First-principles data

Crystal; Space group; Method; Result
Ca2MgAg; Amm2; r2SCAN; atomic volume 29.8 Å3/atom
Fe7Pt6; R-3m; r2SCAN; "ρλ product along the least favorable axis 21.1 ×10⁻¹⁶ Ω m²; spin polarisation of the current 58 %"